Simulation summary

With hybrid DFT (HSE06), we obtain for an O-vacancy defect near the Hf0.5Zr0.5O2(100) (orthorhombic)/SiO2 (amorphous) interface (depth 5.9 Å into o-Hf0.5Zr0.5O2 measured from interface 1, 1 Hf + 2 Zr coordination) (remark: one site in one model; this method missed its lab check) a vertical level above valence band of orthorhombic Hf0.5Zr0.5O2 (charge +1 to 0) of 4.98 eV, an ionic relaxation energy in charge state 0 after a vertical transition from charge state +1 of 0.90 eV, a vertical level above valence band of orthorhombic Hf0.5Zr0.5O2 (charge 0 to +1) of 3.09 eV, an ionic relaxation energy in charge state +1 after a vertical transition from charge state 0 of 0.99 eV and a total mass-weighted displacement, +1/0 of 3.0 amu^½ Å.